Task: estimate the PBE+D3(BJ) result for HfPtSe2Te2 (space group Pm) (-3% biaxial strain parallel to (100)).
Answer: length of lattice vector a 6.358 Å, length of lattice vector b 3.720 Å, lattice parameter c 6.035 Å, ρ_calc 9.164 g/cm³, ⟨dNN⟩ 2.618 Å and shortest bond length from Pt to its first coordination sphere 2.594 Å

Task: estimate the SCAN result for LiInO2 (space group R-3m).
Answer: average volume per atom 11 Å3/atom

Q: What does MACE-MPA-0 (machine-learned potential) give for Na2Li2OS (space group R3m)?
A: The average volume per atom is 16 Å3/atom.

Q: What does PBEsol give for LiCdN (space group P2_1/c)?
A: The ρ_calc is 5.529 g/cm³, the ⟨dNN⟩ is 2.078 Å, the length of lattice vector a is 5.087 Å, the length of lattice vector b is 5.438 Å, the lattice parameter c is 7.401 Å and the lattice parameter β (conventional cell) is 128.5 degrees.

Q: What does PBE+D3(BJ) give for CaMgNH (space group I4_1md)?
A: The lowest optical-branch frequency at the BZ center (negative for an imaginary mode) is 120.2 cm-1, the orientationally averaged electronic relative permittivity εr,∞ is 6.098 and the long-wavelength index of refraction (isotropic average) is 2.470.

Q: What does LDA give for W2V2S7Te (space group P3m1)?
A: The magnetic moment per atom is 0.1 Bohr magnetons per atom.

Task: estimate the PBE+U result for Rb3GdF6 (space group Fm-3m).
Answer: length of lattice vector a 9.799 Å

Q: What does GLLB-SC give for Cs2BaPbCl6 (space group P4/mmm) (at 6 GPa)?
A: The theoretical E_gap is 3.7 eV.

Task: estimate the PBE result for ordered Si0.5Ge0.5 (space group Pmma) (+1.2% axial strain in the [001] direction).
Answer: length of lattice vector a 3.945 Å, length of lattice vector b 3.950 Å, lattice parameter c 5.664 Å, ρ_calc 3.790 g/cm³, ⟨dNN⟩ 2.409 Å and shortest bond length from Ge to its first coordination sphere 2.429 Å

Task: estimate the PBEsol result for Hf2CN (space group Fd-3m).
Answer: mean density of states in a window of roughly ±0.4 eV centred on EF 0.222 states/eV per atom and relative energy E_rel (reference: R-3m ordering) 0.226 meV per atom

Task: estimate the PBE result for Cd3Al (space group P4/mmm).
Answer: ρ_calc 7.071 g/cm³, ⟨dNN⟩ 3.071 Å, length of lattice vector a 3.090 Å, lattice parameter c 8.962 Å and average Cd-site bond length (12 nearest neighbors) 3.131 Å

Q: What does PBEsol give for BaSnCO (space group P3m1) (P = 1 GPa)?
A: The average volume per atom is 20 Å3/atom.

Q: What does optB88-vdW give for InAlS3 (space group C2/m)?
A: The harmonic mean of the directional hole effective masses is 0.372 m₀.

Q: What does PBE give for MgZnAl4O8 (space group F-43m) (+2.4% biaxial strain parallel to (001))?
A: The E_strain is 8.195 meV per atom and the mean in-plane stress (negative in compression) is 5.644 GPa.

Task: estimate the PET-MAD-S 1.6 (machine-learned potential) result for Ti3AgS3 (space group P63/mmc).
Answer: heat of formation -1.0 eV/atom

Task: estimate the PBEsol result for Ba3Ti2O7 (space group Fmm2) (-1% biaxial strain parallel to (001)).
Answer: average volume per atom 14 Å3/atom